compound	space group	case	functional	density of states within about 0.4 eV of the Fermi level [states/eV per atom]
Ti<sub>4</sub>C<sub>3</sub>O	Cmmm, no. 65	Ge<sub>C</sub> (site 2 of 2), on 1 of 12 sublattice sites	OFR2	0.352